DFT results

r²SCAN+D3(BJ)-ATM predicts that Sn substituting for In in a sheet of InS (1 in 18) (remark: doubtful: it includes the strain energy of another functional's geometry) has a substitution energy of 1.65 eV.
DFT-HSE06 predicts that Ge substituting for C (next to 3 Mo and 1 Ta) in TaMoSiC3 (P3m1) (1 in 12) has a substitution energy of 0.41 eV.
DFT-HSE06 gives the point defect Ga_Al (next to 6 Al, 3 Cu and 3 W) in ordered W₀.₅Mo₀.₅CuAl₄ (P312) (1/24 substitution) a substitution energy of 0.24 eV.
DFT-r2SCAN predicts that the point defect Bi_Se in NbNa₃S₂Se₂ (Fmm2) (1/8 substitution) (remark: doubtful: it includes the strain energy of another functional's geometry) has a substitution energy of 3.16 eV.
r²SCAN+rVV10 predicts that the point defect Mo_Zn in wurtzite zinc oxide (1/18 substitution) has a substitution energy of 3.31 eV.
vdW-DF-C09 gives the point defect Sn_Sc in MoSc₆O₁₂ (R3̄) (1/18 substitution) (remark: doubtful: it includes the strain energy of another functional's geometry) a substitution energy of 6.33 eV.
DFT-PBEsol gives the point defect Sb_As (next to 4 In) in ordered In₀.₇₅Ga₀.₂₅P₀.₂₅As₀.₇₅ (P1) (1/12 substitution) a substitution energy of 0.54 eV.
MS1 gives O substituting for N in InGa3N2As2 (Cmm2) (1 in 8) (remark: doubtful: it includes the strain energy of another functional's geometry) a substitution energy of -2.94 eV.
DFT-HSE06 gives the point defect Sb_Cd (site 5 of 5) in ordered Cd₀.₅Zn₀.₅S₀.₈Te₀.₂ (P1) (1/10 substitution) a substitution energy of 2.95 eV.
DFT-HSE06 predicts that the point defect In_Au in ZnCu₂Au (I4/mmm) (1/8 substitution) (remark: doubtful) has a substitution energy of 0.55 eV.
DFT-PBEsol predicts that the point defect Si_C in V₃Zr₃C (Fd3̄m) (1/4 substitution) has a substitution energy of 1.78 eV.
DFT-HSE06 gives the point defect Ti_Zr in CoZr₂ (I4/mcm) (1/16 substitution) a substitution energy of 0.16 eV.
DFT-r2SCAN predicts that Ga substituting for Cu in Cu2Al3 (P-3m1) (1 in 12) has a substitution energy of 1.73 eV.
rVV10 predicts that the point defect C_S in CdI2-type silicon disulfide (1/48 substitution) has a substitution energy of 4.11 eV.
DFT (LDA) predicts that S substituting for O (site 2 of 4) in Ga2GeO5 (Pnnm) (1 in 20) (remark: doubtful: it includes the strain energy of another functional's geometry) has a substitution energy of 3.48 eV.
DFT-r2SCAN gives the point defect Pb_Cu in SnCuScS₃ (P2₁/m) (1/6 substitution) (remark: doubtful: a label or description may not fit the structure that was computed) a substitution energy of 1.49 eV.